Simulation summary

r2SCAN+rVV10 gives a surface Ti atom (bonded to H and 5 N; 0.1 Å above the adsorbate-free surface's top heavy atom) beside reacted EtCOOH (split into C3H5O2 (on Ti) and H (on Ti)) on bare TiN (100) substrate (coverage 0.86 per nm²) (remark: other products may be lower) a r(Ti-H) of 1.76 Å, a Ti-N bond length (min) of 2.11 Å and a largest bond length d(Ti–N) of 2.22 Å.

r2SCAN+rVV10 predicts that a surface Ti atom (bonded to H and 8 Si; 0.1 Å above the adsorbate-free surface's top heavy atom) beside intact adsorbed SiH4 on bare (001) surface of C54-TiSi₂ (coverage 0.64 per nm²) (remark: the thin slab distorts; the surface is metastable, as it has a lower form) has a r(Ti-H) of 1.93 Å, a Ti-Si bond length (min) of 2.59 Å and a largest bond length d(Ti–Si) of 2.83 Å.